Computed values

[G0W0@ωB97X-D3(BJ)//ωB97X-D3(BJ)] gaseous GaMe(NCO), name: (isocyanato)(methyl)gallium (remark: not checked against measurements): BE of occupied level 13 (levels counted from the highest, degeneracies grouped) = 33.3 eV
[G0W0@ωB97X-D3(BJ)//ωB97X-D3(BJ)] gaseous InMe(dmae), name: (2-dimethylaminoethoxo)(methyl)indium (remark: not checked against measurements): BE of occupied level 13 (levels counted from the highest, degeneracies grouped) = 13.8 eV, BE of occupied level 14 (levels counted from the highest, degeneracies grouped) = 14.0 eV, BE of occupied level 15 (levels counted from the highest, degeneracies grouped) = 14.7 eV, BE of occupied level 16 (levels counted from the highest, degeneracies grouped) = 14.8 eV, BE of occupied level 17 (levels counted from the highest, degeneracies grouped) = 15.1 eV, BE of occupied level 18 (levels counted from the highest, degeneracies grouped) = 16.3 eV
[G0W0@ωB97X-D3(BJ)//ωB97X-D3(BJ)] gaseous Ru(allyl)I(CO)3, name: (allyl)tricarbonyliodoruthenium (remark: not checked against measurements): BE of occupied level 13 (levels counted from the highest, degeneracies grouped) = 19.1 eV, BE of occupied level 14 (levels counted from the highest, degeneracies grouped) = 19.3 eV, BE of occupied level 15 (levels counted from the highest, degeneracies grouped) = 19.5 eV, BE of occupied level 16 (levels counted from the highest, degeneracies grouped) = 19.9 eV, BE of occupied level 17 (levels counted from the highest, degeneracies grouped) = 22.4 eV, BE of occupied level 18 (levels counted from the highest, degeneracies grouped) = 25.9 eV
[G0W0@ωB97X-D3(BJ)//ωB97X-D3(BJ)] gaseous ReCl4, name: rhenium tetrachloride (remark: not checked against measurements): BE of occupied level 13 (levels counted from the highest, degeneracies grouped) = 14.5 eV, BE of occupied level 14 (levels counted from the highest, degeneracies grouped) = 14.6 eV, BE of occupied level 15 (levels counted from the highest, degeneracies grouped) = 14.8 eV, BE of occupied level 16 (levels counted from the highest, degeneracies grouped) = 15.2 eV, BE of occupied level 17 (levels counted from the highest, degeneracies grouped) = 25.3 eV, BE of occupied level 18 (levels counted from the highest, degeneracies grouped) = 25.8 eV
[G0W0@ωB97X-D3(BJ)//ωB97X-D3(BJ)] gaseous TiCl3(hmds), name: (bis(trimethylsilyl)amido)trichlorotitanium (remark: not checked against measurements): BE of occupied level 13 (levels counted from the highest, degeneracies grouped) = 13.7 eV, BE of occupied level 14 (levels counted from the highest, degeneracies grouped) = 14.0 eV, BE of occupied level 15 (levels counted from the highest, degeneracies grouped) = 14.2 eV, BE of occupied level 16 (levels counted from the highest, degeneracies grouped) = 14.6 eV, BE of occupied level 17 (levels counted from the highest, degeneracies grouped) = 15.0 eV, BE of occupied level 18 (levels counted from the highest, degeneracies grouped) = 15.5 eV
[G0W0@ωB97X-D3(BJ)//ωB97X-D3(BJ)] gaseous WF5(OiPr), name: pentafluoro(isopropoxo)tungsten (remark: not checked against measurements): BE of occupied level 13 (levels counted from the highest, degeneracies grouped) = 17.5 eV, BE of occupied level 14 (levels counted from the highest, degeneracies grouped) = 17.7 eV, BE of occupied level 15 (levels counted from the highest, degeneracies grouped) = 18.3 eV, BE of occupied level 16 (levels counted from the highest, degeneracies grouped) = 18.6 eV, BE of occupied level 17 (levels counted from the highest, degeneracies grouped) = 20.9 eV, BE of occupied level 18 (levels counted from the highest, degeneracies grouped) = 23.5 eV
[G0W0@ωB97X-D3(BJ)//ωB97X-D3(BJ)] gaseous Zr(CF3)(OMe)3, name: trimethoxo(trifluoromethyl)zirconium (remark: not checked against measurements): BE of occupied level 13 (levels counted from the highest, degeneracies grouped) = 18.6 eV, BE of occupied level 14 (levels counted from the highest, degeneracies grouped) = 21.9 eV, BE of occupied level 15 (levels counted from the highest, degeneracies grouped) = 22.2 eV, BE of occupied level 16 (levels counted from the highest, degeneracies grouped) = 30.3 eV, BE of occupied level 17 (levels counted from the highest, degeneracies grouped) = 36.6 eV, BE of occupied level 18 (levels counted from the highest, degeneracies grouped) = 37.6 eV
[G0W0@ωB97X-D3(BJ)//ωB97X-D3(BJ)] gaseous Co(CO)(NO), name: carbonyl(nitrosyl)cobalt (remark: not checked against measurements; spin-contaminated): BE of occupied level 13 (levels counted from the highest, degeneracies grouped) = 15.8 eV, BE of occupied level 14 (levels counted from the highest, degeneracies grouped) = 16.2 eV, BE of occupied level 15 (levels counted from the highest, degeneracies grouped) = 16.4 eV, BE of occupied level 16 (levels counted from the highest, degeneracies grouped) = 17.0 eV, BE of occupied level 17 (levels counted from the highest, degeneracies grouped) = 19.5 eV, BE of occupied level 18 (levels counted from the highest, degeneracies grouped) = 20.3 eV
[G0W0@ωB97X-D3(BJ)//ωB97X-D3(BJ)] gaseous SiF3(NHtBu), name: (tert-butylamino)trifluorosilane: BE of occupied level 13 (levels counted from the highest, degeneracies grouped) = 16.3 eV, BE of occupied level 14 (levels counted from the highest, degeneracies grouped) = 16.4 eV, BE of occupied level 15 (levels counted from the highest, degeneracies grouped) = 16.7 eV, BE of occupied level 16 (levels counted from the highest, degeneracies grouped) = 17.8 eV, BE of occupied level 17 (levels counted from the highest, degeneracies grouped) = 17.9 eV, BE of occupied level 18 (levels counted from the highest, degeneracies grouped) = 19.3 eV
[G0W0@ωB97X-D3(BJ)//ωB97X-D3(BJ)] gaseous Hf(NEtMe)3, name: tris(ethylmethylamido)hafnium (remark: not checked against measurements): BE of occupied level 13 (levels counted from the highest, degeneracies grouped) = 19.1 eV, BE of occupied level 14 (levels counted from the highest, degeneracies grouped) = 21.2 eV, BE of occupied level 15 (levels counted from the highest, degeneracies grouped) = 23.8 eV, BE of occupied level 16 (levels counted from the highest, degeneracies grouped) = 26.9 eV, BE of occupied level 17 (levels counted from the highest, degeneracies grouped) = 39.0 eV
[G0W0@ωB97X-D3(BJ)//ωB97X-D3(BJ)] gaseous BMe2(NSi2H6), name: (disilylamino)dimethylborane: BE of occupied level 13 (levels counted from the highest, degeneracies grouped) = 18.1 eV, BE of occupied level 14 (levels counted from the highest, degeneracies grouped) = 18.5 eV
[G0W0@ωB97X-D3(BJ)//ωB97X-D3(BJ)] gaseous Ag(MeCp), name: (methylcyclopentadienyl)silver (remark: not checked against measurements): BE of occupied level 13 (levels counted from the highest, degeneracies grouped) = 15.8 eV, BE of occupied level 14 (levels counted from the highest, degeneracies grouped) = 16.6 eV, BE of occupied level 15 (levels counted from the highest, degeneracies grouped) = 17.2 eV, BE of occupied level 16 (levels counted from the highest, degeneracies grouped) = 20.4 eV, BE of occupied level 17 (levels counted from the highest, degeneracies grouped) = 21.3 eV, BE of occupied level 18 (levels counted from the highest, degeneracies grouped) = 22.9 eV
[G0W0@ωB97X-D3(BJ)//ωB97X-D3(BJ)] gaseous WOBr2, name: dibromooxotungsten (remark: not checked against measurements; a ground state's spin is unsure): BE of occupied level 13 (levels counted from the highest, degeneracies grouped) = 24.2 eV, BE of occupied level 14 (levels counted from the highest, degeneracies grouped) = 29.0 eV
[G0W0@ωB97X-D3(BJ)//ωB97X-D3(BJ)] gaseous TaCl4(SMe), name: tetrachloro(methanethiolato)tantalum (remark: not checked against measurements): BE of occupied level 13 (levels counted from the highest, degeneracies grouped) = 24.6 eV, BE of occupied level 14 (levels counted from the highest, degeneracies grouped) = 24.8 eV, BE of occupied level 15 (levels counted from the highest, degeneracies grouped) = 25.5 eV
[G0W0@ωB97X-D3(BJ)//ωB97X-D3(BJ)] gaseous As(OEt)3, name: triethoxyarsine: BE of occupied level 13 (levels counted from the highest, degeneracies grouped) = 16.2 eV, BE of occupied level 14 (levels counted from the highest, degeneracies grouped) = 16.5 eV, BE of occupied level 15 (levels counted from the highest, degeneracies grouped) = 19.0 eV
[G0W0@ωB97X-D3(BJ)//ωB97X-D3(BJ)] gaseous SnMe2(NMe2), name: (dimethylamido)dimethyltin (remark: not checked against measurements): BE of occupied level 13 (levels counted from the highest, degeneracies grouped) = 14.9 eV, BE of occupied level 14 (levels counted from the highest, degeneracies grouped) = 15.2 eV, BE of occupied level 15 (levels counted from the highest, degeneracies grouped) = 16.1 eV, BE of occupied level 16 (levels counted from the highest, degeneracies grouped) = 19.9 eV, BE of occupied level 17 (levels counted from the highest, degeneracies grouped) = 21.9 eV, BE of occupied level 18 (levels counted from the highest, degeneracies grouped) = 22.2 eV